According to a mean-field microkinetic model on rev-vdW-DF2 (worse than guessing on published processes), thermal atomic layer deposition of iridium on Ir(111) with Ir(EtCp)(CO)₂ as the precursor and O3 as the co-reactant (doses: 10 Pa for 2 s then 100 Pa for 10 s, with 5 s purges) (remark: this model missed its lab check; the precursor already loosens a ligand as it lands; the model has no sink for the precursor's carbon, so any that stays limits growth; saturation is unsure, as dense layers rebuild the surface; self-limited growth) has a net GPC (Ir, 400 °C) of 25 atoms/nm².